First-principles data

With PBEsol, we obtain for Ca2ScNbO6 in Pmm2 a volumetric mass density of 3.982 g/cm3, an average nearest-neighbour interatomic distance of 2.007 Å, an a-axis length of 3.947 Å, a length of lattice vector b of 7.915 Å, a lattice parameter c of 4.192 Å and a ⟨d_NN⟩ (Ca site, 12-fold coordination) of 2.839 Å.